{"compound": "wurtzite GaN", "system": "complex formed by F in an interstitial position and a P-on-N substitution, charge 0, spin 1/2, about Cs symmetry, nucleus: Ga with 3 N at 1.94 Å and 1 P at 2.25 Å, 2.25 Å from the atom with the most spin, mean of 2 alike", "method": "DD-PBE0 on HSE06 geometries", "remark": "this charge is never the stable one; the isotropic part lacks core polarization", "Fermi contact term for ⁶⁹Ga [MHz]": -11.4, "⁶⁹Ga anisotropic hyperfine parameter b (A∥ = a + 2b) [MHz]": 2.69}